crystal; symmetry; system; method; remark; result
m-hafnium oxide; -; tungsten-vacancy pair (WHf–VO), charge +2, spin 1, on the O site with 3 Hf at a mean 2.08 Å, about C1 symmetry, nucleus: Hf with 7 O at 2.04 to 2.35 Å, 3.48 Å from the atom with the most spin; DD-PBE0 on HSE06 geometries; -; net spin on the atom (in its Voronoi cell) 0.005 electrons
amorphous Hf0.5Zr0.5O2 on amorphous SiO2; -; "Si atom (bonded to 3 O at 1.53 to 1.55 Å; 2.0 Å from the defect's centre; 3.5 Å into the amorphous SiO2 from the interface) at an O vacancy (charge +2; 3.1 Å into the amorphous SiO2 from the interface) in a stack"; DFT-HSE06; "one small model of the interface; includes a wider rearrangement of the stack"; intrinsic-atomic-orbital (IAO) charge of Si (ground state) 1.94 e
a-InGaZnO4 with 6.9 surface OH sites per nm²; -; "band of the O-H stretch of hydrogen-bonded OH bonded to two Zn (mixed with the O-H stretch of hydrogen-bonded OH bonded to In and Zn; one mode per cell) at the reacting site before the step O-H* + O-SiH2(NEt2)* → (O)2SiH2* + HNEt2 (earlier: SiH2(NEt2)2 binds at O-H and loses NEt2 as HNEt2), 1.2 nm² surface cell"; r2SCAN+rVV10; one small patch, and a learned potential made the glass; "mean length of the stretching bonds 0.971 Å; Cartesian force constant between the bond's two atoms (along the bond) 45.8 eV/Å²; share of the named motion in the band 55 %; hydrogen-bond length from H to O 2.19 Å"
TiN(100) clean surface; -; reaction H2S → SH* + H* (dissociative adsorption), 1.16 nm² supercell; rev-vdW-DF2//r2SCAN+rVV10; "not checked against measurements; its electronic state is in doubt"; "adsorption energy before reaction (negative if bound) -0.52 eV; reaction energy (from the separated reactants to the product) -0.63 eV"
clean Ti(0001) single-crystal surface; -; ordered monolayer of the amine C6H7N (R-NH2 → RNH2*, R = phenyl), areal density 3.85 nm⁻², 2-molecule supercell; r2SCAN+rVV10 on rev-vdW-DF2 geometries; "not checked against measurements; r2SCAN+rVV10's magnetism here may be an artefact; not every molecule is bonded to the surface; a ring has leant over, and binds through its carbons; without spin, though the layer may be magnetic"; reaction energy per molecule (from the uncoated surface and the gas, negative if favourable) -2.77 eV
extra manganese atom in porous organosilicate glass (SiCOH) with a 2:3 methyl-to-Si ratio; -; total charge +1, EF halfway between the band edges, sample mean over cells with the metal at each cell's lowest-energy site; DFT-r2SCAN; "not checked against measurements; the glass is a bond-switching model"; "solution energy (against bulk Mn) 2.30 eV; solution energy (against a free Mn atom) -0.93 eV"
α-phase Ga2O3 (space group R-3c) with 2.08% of the O atoms replaced by F (1.3×10²¹ cm⁻³); -; without spin-orbit coupling, periodic arrangement of neutral dopant atoms, undoped bulk r2SCAN cell dimensions; HSE06 on r2SCAN geometries; not checked against measurements; Fermi level above the conduction band edge (undoped host with as many electrons in jellium) 1.335 eV
HfZrO4 (HZO); Pc, no. 7; nitrogen-tantalum pair (NO–TaHf), polar orthorhombic phase, Hf and Zr in alternate (001) planes, charge -1, spin 1/2, on the O site with 2 Hf and 2 Zr at a mean 2.19 Å, about C1 symmetry, nucleus: Hf with 7 O at 2.03 to 2.29 Å, 3.82 Å from the atom with the most spin; DD-PBE0 on HSE06 geometries; -; net spin on the atom (in its Voronoi cell) 0.003 electrons
monoclinic zirconia; -; germanium-nitrogen pair (GeZr–NO), charge +1, on the O site with 3 Zr at 2.05 to 2.16 Å, atom: Ge with 4 O at 1.79 to 1.98 Å and 1 N at 1.88 Å, part of the defect; r2SCAN ΔSCF; such values missed their lab check; "core-level Ge 2p binding-energy shift (relative to Ge on Zr's site at charge 0) -0.06 eV; initial-state part of the Ge 2p shift (relative to Ge on Zr's site at charge 0) 0.02 eV; final-state (screening) part of the Ge 2p shift (relative to Ge on Zr's site at charge 0) -0.08 eV"
amorphous In-Ga mixed oxide with a molar In-to-Ga ratio of 1:2; -; "Ga atom (bonded to 4 O; 3.09 Å from the defect) at an O vacancy holding one H (charge -1; as H on metal; the missing O was bonded to 3 Ga; nearest metals Ga at 1.9 Å, Ga at 2.1 Å, Ga at 2.4 Å, Ga at 2.7 Å and Ga at 3.4 Å)"; DFT-r2SCAN; "such values missed their lab check; a learned potential made the glass; it may ionize in a larger cell; metals trap two of the electrons, and in HSE06 such forms are almost never as stable as charge +1"; "quadrupole coupling C_Q of ⁷¹Ga 21.3 MHz; field-gradient asymmetry η 0.61"
AlCl3 adsorbed on Al-terminated RuAl(100) precovered with 2.5 (EtCp) per nm²; -; supercell area of 1.61 nm²; rev-vdW-DF2; "this method missed its lab check on clean surfaces; the search may have missed a lower arrangement of the layer"; adsorption energy (negative if bound) -1.74 eV
palladium in place of an titanium atom in amorphous TiSi; -; site average; DFT-r2SCAN; "not checked against measurements; a learned potential made the glass; other atoms move most in some hops; sites were chosen for an easy hop of the host's atom"; barrier to hop into a neighbouring Ti vacancy 0.33 eV
Si(001)-(2×1):H surface (termination intact outside the sites involved); -; band of the rock of SiH3 bonded to Ge (2 modes per cell) at the reacting site after the step SiH3CH3(g) → SiH3* + CH3* (at neighbouring atoms of two dimers in one row (bare Ge and bare Ge)), 2.4 nm² surface cell; rev-vdW-DF2; "not checked against measurements; the product may have lower forms"; infrared intensity (per cell, field normal to the surface) 0.9 km/mol
w-Al0.67Sc0.33N(0001) capacitor (Pt(111) electrodes, shorted, V = 0); -; 8 cation planes thick, ordered alloy with zigzag chains of the rarer cation, fcc Pt strained to fit the film, abrupt single-domain model, with Al in place of the metal of the electrode's first plane at its top interface, at the bottom electrode; TASK on r2SCAN+rVV10 geometries; "the same calculation in r2SCAN+rVV10 missed its lab check; an electrode reconstructed; includes any change in the interface's bonding"; change in the electron barrier on polarization switching (pointing away from the electrode minus toward it) -0.46 eV
RhAl; Pm-3m; Ar trapped at a vacancy of Al, Ar next to 8 Rh and 6 Al; DFT-r2SCAN; -; "shortest Ar-Rh distance 2.72 Å; shortest Ar-Al distance 3.00 Å; distance of Ar from the nearest ideal Al site (a vacated one) 0.00 Å"
NbC; Fm-3m; (111) surface, 15.5 Å slab, with a stepped cut in a cell of 6.34 × 6.34 Å at 60°, on one of the slab's two faces, for the outermost C atom; DFT-r2SCAN; "r2SCAN probably overstates the clean faces' magnetism; may depend on the slab's thickness"; "Bader charge (the lower of its 2 distinct values) -1.42 e; Bader charge (the higher of its 2 distinct values) -1.01 e; shortest C-C distance 1.318 Å"